| compound | space group | system | method | remark | result |
|---|---|---|---|---|---|
| Th3In5Po2 | I4/mmm | - | r2SCAN | - | density ρ 9.57 g/cm³; cohesive energy (E_coh) 4.07 eV/atom; Fermi-level density of states 0.371 per eV per atom |
| LiSc2Po2Te2 | P-3m1 | (0001) surface | r2SCAN+rVV10 | - | surface formation energy 0.17 J/m² |
| co-doped GeSi alloy (Si fraction: 35%, Ga doping: 10^20.12/cm³, Sn doping: 10^20/cm³, growth conditions: 750 °C and 10^0 bar hydrogen) | - | - | r2SCAN | - | log₁₀ of the hole density in cm⁻³ 20.12; log₁₀ of the charge carried by compensating defects in e per cm³ 12.74; dopant supersaturation -0.140 eV |
| Si: the Si(001) surface with 1 B, 1 P and 1 H added, and 1 Si removed, structure 7e01d6 | - | - | PBEsol | - | relative energy (starting structure = 0) -0.23 eV |
| Ho3NiBi3 | I-4m2 | (001) slab | PET-MAD, on structures that it relaxed and DFT didn't | on the second side of (001), nearest to Bi and Ho | co-adsorption energy of neighbouring CH4 fragments from a machine-learning interatomic potential at its own optimised geometries 1.36 eV |
| La2OsGe2 | Cmcm | - | r2SCAN+rVV10 | - | cell volume per atom 23.8 Å³/atom |
| Hf on nitride planes Al·Al·Al·Ga·Al·Al·Ga·Al·Al·Ga·Al·Al on GaN at −1% strain, In in channel plane 2 | - | - | PBE | planes in order from the GaN | 2DEG density 19.9 10¹²/cm²; mean value of the barrier height 1.29 eV; smallest buckling amplitude among the nitride planes 0.59 angstrom; depth of the two-dimensional electron gas 3.79 angstrom; subband level spacing ΔE_sub 0.918 eV |
| Ba2SrH6 | P-62m | - | r2SCAN | - | density ρ 4.02 g/cm³; energy relative to competing phases 5 meV atom⁻¹; cohesive energy (E_coh) 2.85 eV/atom |